Simulation summary

| formula | space group | method | misfit strain for the best simple lattice match to InP(001) [%] |
|---|---|---|---|
| Fe6ZrGe4 | R-3m, #166 | r2SCAN | 14.4 |